Calculated properties

Compound; Space group; Case; Functional; Remark; Result; measured
Nb3I7Br; Cm; -; r2SCAN+rVV10 shifted to the HSE06 gap; -; lowest photon energy with direct absorption coefficient α_dir ≥ 10 μm⁻¹ 1.12 eV; -
La4YN5; I4; -; HSE06 + spin-orbit coupling; -; "intrinsic Seebeck coefficient along the a axis at 600 K -463 μV K⁻¹; intrinsic Seebeck coefficient along the a axis at 900 K -367 μV K⁻¹; intrinsic c-axis thermopower at 600 K 440 μV K⁻¹; intrinsic c-axis thermopower at 900 K 335 μV K⁻¹"; -
sodium selenate (Na2SeO4); Fddd; temperature: 300 K; r2SCAN meta-GGA; -; percentage of the inverse lifetime of heat-carrying phonons due to four-phonon collisions 16; -
Ba4Nb2TeO12; R3m; -; r2SCAN meta-GGA; -; "√⟨u_c²⟩ of O at 298 K 0.088 Å; O RMS displacement ⊥ c at 298 K 0.093 Å"; -
LaY2Bi2; P4/mbm; -; r2SCAN+rVV10; -; "mean net atomic charge of La from Bader analysis 0.78 e; mean net atomic charge of Y from Bader analysis 1.42 e; mean net atomic charge of Bi from Bader analysis -1.81 e"; -
La5Ir2Sn; I4/mcm; 193Ir nuclear gamma resonance (NGR) spectrum; r2SCAN meta-GGA; -; "Mössbauer quadrupole splitting of iridium -1.25 mm/s; Ir-site Vzz -7.30 ×10²¹ V/m²; EFG asymmetry parameter η at the Ir site 0.83"; -
FeVSe3; P21; -; r2SCAN+rVV10; -; "occupation n_3d per Fe atom 6.3; occupied Fe 3d band center relative to the valence band maximum -3.60 eV; occupation n_3d per V atom 3.7; occupied V 3d band center relative to the valence band maximum -1.74 eV; occupation n_4p per Se atom 4.6; occupied Se 4p band center relative to the valence band maximum -2.91 eV"; -
Ti4PdAu; P4/mmm; -; r2SCAN meta-GGA; -; "size of the Au NMR quadrupolar coupling CQ 284 MHz; highest zero-field quadrupole resonance frequency of the Au nuclei 142 MHz"; -
BaGa2Ge2O8; P21/c; Mg on Ga's site, site 4e at 0.43 0.08 0.73, in the growth that favours it most; r2SCAN with HSE06 band edges; further charges may be stable; midgap formation energy 1.34 eV; -
Fe5Rh4Ir; P4/mmm; 193Ir Mössbauer spectrum; r2SCAN meta-GGA; -; "Mössbauer quadrupole splitting of iridium 0.05 mm/s; Ir-site Vzz 0.34 ×10²¹ V/m²; EFG asymmetry parameter η at the Ir site 0.00"; -
LiI; Fm-3m; -; LAK; -; bulk elastic modulus 20 GPa; bulk modulus 17.1 GPa (rocksalt, 293 K)
WFe2Ni9; P4/mmm; -; r2SCAN + spin-orbit coupling; -; "orbital moment of Fe for c-axis magnetisation 0.062 Bohr magnetons; μ_orb of Fe (spins ∥ a) 0.059 Bohr magnetons"; -
MgRh6SiP3; P-6m2; -; r2SCAN meta-GGA; -; "smallest eigenvalue of the unscreened plasma frequency tensor 2.95 eV; first (lowest) plasmon energy 20.63 eV; spectral width of the indefinite-permittivity range 0.00 eV"; -
La6WO12; R-3; Co(W), in the growth regime where the defect forms most readily; r2SCAN with HSE06 band edges; -; "E_form at the VBM (q = +2) 1.14 eV; E_form at the VBM (q = +1) 2.19 eV; E_form at the VBM (q = 0) 3.42 eV; E_form at the VBM (q = -1) 4.66 eV; E_form at the VBM (q = -2) 6.46 eV; E_form at the VBM (q = -3) 8.77 eV"; -
Sr2NiIr3Si4; P-4m2; -; r2SCAN meta-GGA; metallic, and in good metals electrons carry most of the heat; "B/G ratio 3.15; longitudinal wave velocity 4.65 km/s; sound velocity vT (shear mode) 2.20 km/s; average elastic wave velocity vm 2.47 km/s; Debye temperature 284 K; lower limit of lattice thermal conductivity 0.75 W/(m·K)"; -
ZrI2; Pmn21; -; r2SCAN + spin-orbit coupling; The undoped crystal's own electrons and holes change the coefficient by 10 μV/K or more up to 10¹⁸ per cm³ at 300 K, up to 10²⁰ at 600 K and up to 10²⁰ at 900 K, and the second set's often at heavier doping and lower temperature too. Those values, of which some even have their sign reversed, hang on the gap, and on giving electrons and holes the same relaxation time. r2SCAN usually makes a gap too narrow. HSE06 gives these bands a gap of 0.65 eV; intrinsic thermopower at 300 K -1 μV K⁻¹; -
YCo2Ga3; Cmcm; -; r2SCAN + spin-orbit coupling; -; μ_orb of Co (spins ∥ a) 0.061 Bohr magnetons; -
Sr4ZnIn; P4/mmm; -; r2SCAN meta-GGA; -; bulk resistivity times mean free path along the axis where the product is largest 66.3 ×10⁻¹⁶ Ω m²; -
iron diarsenide (FeAs2); Pnnm; positive charge carriers (holes); HSE06 + spin-orbit coupling; -; Seebeck coefficient at 300 K and a carrier concentration of 1e+21 cm⁻³ 82 μV K⁻¹; -
V3WFe2; Cmmm; -; r2SCAN + spin-orbit coupling; -; "magneto-crystalline anisotropy energy density K_MCA 0.29 MJ/m³; magnetocrystalline energy 0.029 meV per magnetic atom; magnetocrystalline anisotropy field μ₀H_A 3.3 T; κ (magnetic hardness) 2.76; upper bound on (BH)_max 10 kJ/m³"; -
Pd3Cu4Au; P4/mmm; 197Au nuclear gamma resonance (NGR) spectrum; r2SCAN meta-GGA; -; "Mössbauer quadrupole splitting of gold -0.75 mm/s; Au-site Vzz -7.06 ×10²¹ V/m²; EFG asymmetry parameter η at the Au site 0.00"; -
Bi2GeO5; Cmc21; Sb(Ge), in the growth regime where the defect forms most readily; r2SCAN with HSE06 band edges; -; midgap formation energy 1.06 eV; -
Ti6MnGa2; P-62m; -; r2SCAN meta-GGA; -; mean spins by Hirshfeld partitioning (Mn) 2.12 μB; -
Ag2GeTeO6; R3; -; GW (G₀W₀@r2SCAN); -; calculated E_gap 2.68 eV; -